Simulation summary

Within RPBE//rev-vdW-DF2, the CHCHCCHCH2CHC/Pt(111) adsorption system (remark: the same calculation in rev-vdW-DF2 missed its lab check) is found to have a formation energy referenced to gas-phase CH4 and H2 of 9.04 eV.
Within r²SCAN+rVV10//rev-vdW-DF2, B adatom on the Mo(110) surface with an initial B areal density of 24.0 nm⁻² (1.75 nm² cell) (remark: the same calculation in rev-vdW-DF2 missed its lab check on clean surfaces; the search may have missed a lower arrangement of the layer) is found to have a formation energy referenced to gas-phase BH3 and H2 of -2.16 eV.
SiH2CH3/RhSi(011) (MnP-type, b < a < c setting, Si-terminated) with 8.8 Cl/nm² preadsorbed (1.58 nm² cell) was studied in rev-vdW-DF2 (remark: this method missed its lab check on clean surfaces), where its ΔE_form with CH4, SiH4 and H2 gases as the energy reference equals -0.58 eV and its E_ads − E_ads(clean surface), positive if weaker equals 0.45 eV.
Within r2SCAN meta-GGA, V_Si near the Al2O3/Si(001) interface (4.6 Å into the Si from interface 2, the lower (001) face of Si against Al2O3, at a site bonded to 4 Si, Fermi level at the VBM of Si, against Si) (remark: one site in one model; a nearby site is lower; a lower state of another sort isn't counted; not converged with the cell's size; not checked against measurements) is found to have a defect formation energy E_f for q = -2 of 4.71 eV.